Calculated properties

At the r2SCAN level, monoclinic PbCd3Se2S2 (No. 5) (+4.5% shear deformation between [001] and [010]) shows a lowest zone-center optical phonon frequency (negative if imaginary) of 35.76 cm-1.